Simulation summary

formula, symmetry, case, method, remark, result
TaMoPd10, C2/m, -, WC+SOC, -, density of states within about 0.4 eV of the Fermi energy 0.726 states/eV per atom
ordered Mg0.2Hg0.8O, I4/m, at the lattice parameters of MgCd4O5, r²SCAN, -, theoretical E_gap 0.00 eV
AcZn2VN4, I-42m, -1% strain applied along the [001] axis, MACE-MPA-0+D3(BJ) (machine-learned potential), -, volume per atom 12.9 Å³/atom
Bi2SO6, C2/c, -, HSE, -, theoretical E_gap 4.03 eV
HgInPTe, R3m, (10-10) plane strained biaxially by +1.5%, PET-MAD-S 1.6 (machine-learned potential), -, strain energy E_s 4.102 meV atom⁻¹; average in-plane stress (tensile positive) 1.407 GPa
BiTeF, P6_3mc, -, GGA-PBEsol, -, lowest zone-center optical phonon frequency (negative if imaginary) 11.73 1/cm; direction-averaged optical dielectric constant 9.520; long-wavelength index of refraction (isotropic average) 3.086
HgGeS, P3m1, -, BEEF-vdW, -, volume per atom 30.0 Å³/atom
InGeS, R-3m, -, r²SCAN, doubtful: it includes the strain energy of another functional's geometry, ΔE_f -0.48 eV/atom
CuMo5, Cmmm, at the lattice parameters of TiMo5, HSE, -, theoretical E_gap 0.00 eV
Ge2N2S, I4/mmm, -, WC, -, volume per atom 16.5 Å³/atom
Cd4HgS4Te, Imm2, (001) plane strained biaxially by +1%, HSE, -, volume per atom 27.5 Å³/atom
PbSi5, C2/m, "+2.4% (001) biaxial strain, out-of-plane dimension fixed", HSE, -, "theoretical direct gap E_g,dir 0.662 eV; strain energy E_s 15.48 meV atom⁻¹; average in-plane stress (tensile positive) 4.310 GPa"